optB88-vdW//rev-vdW-DF2 run on Ru(acac)2(CO)2* → Ru(acac)(CO)2* + acac* (acac = acetylacetonate) on Ru(0001) with a preadsorbed H layer of 5.0 per nm², 1.59 nm² cell, acac: acetylacetonate (remark: the same calculation in rev-vdW-DF2 missed its lab check on clean surfaces' barriers; the search may have missed a lower arrangement of the layer; DFT didn't follow the whole path) finished: activation energy (Ea) relative to the adsorbed reactant state = 0.66 eV, transition-state level on the energy profile, with the gas-phase reactant as zero = -1.98 eV